formula	case	functional	remark	magnetization integrated over the atomic spheres of the SiBr3 at 39.58 fs [μ_B]	magnetization integrated over the atomic spheres of the SiBr3 at 83.3 fs [μ_B]	magnetization integrated over the atomic spheres of the SiBr3 at 146.89 fs [μ_B]	magnetization integrated over the atomic spheres of the SiBr3 at 293.96 fs [μ_B]	magnetization integrated over the atomic spheres of the SiBr3 at 484.74 fs [μ_B]
initially clean asymmetric-dimer Si(100)-p(2×2) with Br added to a coverage of 8.5 × 10¹⁴ atoms/cm²	recoil ejection of SiBr3 from the surface, 2.623 eV of recoil energy imparted along the outward normal to the entire SiBr3 moiety, attached via 1 Si–Si bond with its Si lying 1.48 Å beneath the topmost atom, 1.18 nm² simulation cell, 0 K, single run	r²SCAN molecular dynamics	may be off, as the trajectory didn't conserve energy well	0.00	0.00	0.00	0.52	0.54